Computed values

hybrid DFT (HSE06) predicts that ordered PbS0.5Te0.5 [No. 70] (I-4m2-ordered) has an energy relative to the I41/amd order of 0.000 meV/atom.